At the r2SCAN+rVV10 level, Si(100)-(2×1) with one H on each dimer atom and adsorbed HfBr4 (molecular adsorption, coverage 0.85 nm⁻²) shows a surface preparation energy (distortion to the adsorption geometry) of 0.02 eV, a molecular deformation energy on adsorption of 0.11 eV, an interaction energy of the strained adsorbate and surface in the distortion/interaction analysis of -0.59 eV, a nonlocal dispersion contribution to the adsorption energy of -0.40 eV, a change in zero-point energy upon adsorption of 0.01 eV and a harmonic wavenumber of the highest-frequency adsorbate mode of 269 cm-1.
At the r2SCAN+rVV10 level, atomic F adsorbed on Ru(0001), with a quarter layer of O in hcp hollows (2×2) (adsorbate density 0.99 nm^-2) shows a surface preparation energy (distortion to the adsorption geometry) of 0.03 eV, an interaction energy of the strained adsorbate and surface in the distortion/interaction analysis of -4.11 eV, a nonlocal dispersion contribution to the adsorption energy of -0.10 eV, a change in zero-point energy upon adsorption of 0.05 eV and a harmonic wavenumber of the highest-frequency adsorbate mode of 556 cm-1.